Task: estimate the DFT (r2SCAN) result for Sr-doped tetragonal (P42/nmc) Hf0.75Zr0.25O2 with Sr on 3.12% of cation sites and compensating vacancies on 1.56% of O sites (stress-free, one quasi-random Hf23Zr8SrO63 cell) (remark: the same calculation in r2SCAN+rVV10 missed its lab check; the tetragonal cell is distorted, and is tetragonal only on average; linear only in small fields).
Answer: tr(ε^S)/3 (static, relative) 27.7, smallest principal static relative permittivity, strain-clamped 25.0, intermediate principal component of the static permittivity tensor (clamped) 28.4 and largest principal static dielectric constant at fixed strain 29.8

Q: What does r2SCAN on rescaled PBEsol geometries give for a free-standing (110) nanofilm (thickness 1.2 nm) of CoAl (Pm-3m) (6 atomic layers, with 8.9 H atoms/nm² adsorbed in an ordered layer on the top face, 300 K, current along [1-10]) (remark: not checked against measurements)?
A: The conductance per unit width in the ballistic limit (Fermi energy shifted by -0.2 eV) is 6.99 G₀/nm, the conductance per unit width in the ballistic limit (Fermi energy shifted by -0.1 eV) is 7.05 G₀/nm, the conductance per unit width in the ballistic limit (Fermi energy shifted by +0.1 eV) is 5.75 G₀/nm and the conductance per unit width in the ballistic limit (Fermi energy shifted by +0.2 eV) is 5.17 G₀/nm.

Task: estimate the RPBE//rev-vdW-DF2 result for the reaction Rh(CH2CHCH2)2* + H* → Rh(CH2CHCH2)* + CH3CHCH2* on Al/Rh-terminated RhAl(110).
Answer: ETS − EIS, with the reactants adsorbed separately as the initial state 0.57 eV

Q: What does HSE06 on r2SCAN geometries give for a Ga atom (bonded to 5 O; 3.48 Å from the defect) at interstitial H (charge -1; as a hydroxyl; nearest metals Zn at 2.4 Å, In at 2.7 Å, In at 2.8 Å, Ga at 2.8 Å and Ga at 3.0 Å) in amorphous In-Ga-Zn-O (In:Ga:Zn = 1:3:2) (remark: such values missed their lab check; a learned potential made the glass; it may ionize in a larger cell; metals trap two of the electrons, and in HSE06 such forms are almost never as stable as charge +1; the sign means little, as η is near 1)?
A: The quadrupole interaction constant C_Q of the ⁷¹Ga nucleus is -16.0 MHz.

Task: estimate the harmonic transition-state theory on rev-vdW-DF2 result for the bond-breaking step that turns adsorbed HCO into adsorbed CH plus oxygen adatom on Ni/Si-terminated NiSi(111) (remark: this method missed its lab check on barriers).
Answer: log10(kf/s⁻¹) at 200 °C 7.5, log10(kf/s⁻¹) at 300 °C 8.5, log10(kf/s⁻¹) at 400 °C 9.2 and lg(k_rev/s⁻¹) at 300 °C, site-normalised, unit coverages -0.5

Task: estimate the B2GP-PLYP-D3(BJ)//ωB97X-D3(BJ) result for the dissociative attachment process e + TiBr2 → Br + TiBr⁻ in the gas phase (remark: not checked against measurements).
Answer: thermodynamic energy threshold E_thr at 0 K 3.24 eV

Task: estimate the LAK on r2SCAN geometries result for a Zn atom (neighbours O at 1.92, 1.97, 2.00 and 2.18 Å; H at 1.72 Å; nearest metal Zn at 2.95 Å; 1.72 Å from the defect) at interstitial H (charge 0; as H on metal; nearest metals Zn at 1.7 Å, Zn at 1.8 Å, In at 2.4 Å, Zn at 3.2 Å and In at 3.3 Å) in a-In-Zn-O (cation ratio In:Zn = 1:1) (remark: a learned potential made the glass; the structure isn't a minimum in HSE06; this form is never the stable one in HSE06).
Answer: integrated s spin density within the atom's PAW sphere -0.009 electrons, atomic p spin population (PAW sphere) 0.001 electrons and d-projected spin population within the atomic PAW sphere 0.079 electrons

Task: estimate the HISS result for O2 as a molecular interstitial in an amorphous oxide with cation composition In:Zn = 2:1 (at a site beside a void where it rests at charge 0 as a triplet O2 molecule, with O bonded to no metal, and O bonded to In at 2.56 Å) (remark: a learned potential made the glass; not checked against measurements, and a related check on crystals missed; one site in one model).
Answer: (0/−2) thermodynamic transition level below the conduction band edge 0.78 eV, (0/−1) thermodynamic transition level below the conduction band edge 0.70 eV and (−1/−2) thermodynamic transition level below the conduction band edge 0.87 eV

Task: estimate the PBEsol on HSE06 geometries result for W on In's site next to a vacancy of In in InGaZnO4 (P2/m) (Ga and Zn ordered in rows, charge +1, spin 1/2, on the In site with 6 O at a mean 2.19 Å and the In site with 6 O at a mean 2.19 Å, about C1 symmetry, nucleus: Zn with 5 O at 1.97 to 2.20 Å, 2.02 Å from the atom with the most spin).
Answer: ⁶⁷Zn quadrupolar coupling constant CQ -12.0 MHz and Voronoi spin population of the atom 0.045 electrons

Task: estimate the harmonic transition-state theory on optB88-vdW//rev-vdW-DF2 result for the reaction C2H2* → CHC* + H* on Hf/N-terminated HfN(100) (remark: the same calculation in rev-vdW-DF2 missed its lab check on barriers).
Answer: log10 of the probability of reaction per surface impingement from the gas at 300 °C 0.0

Q: What does PBE0-D3(BJ)//ωB97X-D3(BJ) give for the product complex for the gas-phase ligand-exchange reaction TaI5 + Al(CH3)3 → Ta(CH3)I4 + Al(CH3)2I (singlet) (remark: not checked against measurements)?
A: The ΔH(298 K) relative to separated reactants is -103.1 kJ mol⁻¹.

Q: What does DFT (r2SCAN) give for substitutional zinc complexed with a single vacancy in fcc Al (in the lowest form on its migration path) (remark: a rival form or path lies close; the same calculation in PBEsol missed its lab check)?
A: The lowest principal value of the force dipole tensor (positive when it dilates the crystal) is -3.6 eV, the intermediate principal elastic dipole component (sign convention: positive = expansive) is -3.1 eV and the largest principal value of the elastic dipole tensor (positive for lattice expansion) is -3.1 eV.

Task: estimate the RPBE//rev-vdW-DF2 result for *(CH3)3CNH + *O → *(CH3)3CN + *OH on Mo(110) (remark: not checked against measurements).
Answer: reaction energy for separately adsorbed reactants and products 0.06 eV

Task: estimate the HSE06 on r2SCAN geometries result for a Ga atom (bonded to 5 O; 3.86 Å from the defect) at interstitial H (charge +1; as a hydroxyl; nearest metals Zn at 2.5 Å, In at 2.6 Å, Ga at 2.6 Å, In at 2.7 Å and In at 3.0 Å) in amorphous In-Ga-Zn oxide (In:Ga:Zn = 4:1:1) (remark: such values missed their lab check; a learned potential made the glass).
Answer: quadrupole interaction constant C_Q of the ⁷¹Ga nucleus 15.5 MHz

Task: estimate the DFT (r2SCAN) result for a Zn atom (bonded to 4 O at 1.87 to 2.12 Å) in amorphous In-Ga-Zn-O (In:Ga:Zn = 3:1:1) (defect-free, quenched sample 3) (remark: such values missed their lab check; a learned potential made the glass).
Answer: ⁶⁷Zn quadrupole coupling constant (C_Q) -31.1 MHz and EFG asymmetry parameter η 0.49

Q: What does r2SCAN+rVV10 give for polar orthorhombic (Pca21) HfO2 with Sn on 6.25% of the cation sites (stress-free, one quasi-random Hf30Sn2O64 cell, uniform polarization reversal with the polar and spacer layers swapping roles)?
A: The transition-state cell volume normalized per cation site is 35.11 Å3 and the calculated energy gap (at the transition state) is 5.0 eV.